When Cs$_3$K$_9$Zn$_2$Se$_8$ (space group Cm) is calculated with DFT (PBE), the mean interatomic distance between potassium and its 9 nearest neighbouring atoms is 3.634 Å and the mean interatomic distance between cesium and its 9 nearest neighbouring atoms is 3.780 Å.